- tetragonal FePdSi [P4/nmm, tetragonal]: DFT-r2SCAN real part of the dielectric constant at a wavelength of 633 nm -1.3, imaginary dielectric function ε2(633 nm) 19